Calculated properties

DD-RSH-CAM gives In substituting for Sn (next to 5 S and 1 Te) in Sn4S6SeTe (Cm) (1 in 8) a calculated largest E_g near the Fermi energy of 0.254 eV, a calculated energy of the lowest unoccupied state relative to the highest occupied state of 0.000 eV, a net spin magnetization integrated over the cell of 1 μ_B and a largest single-site spin moment (m_max) of 0.490 μ_B.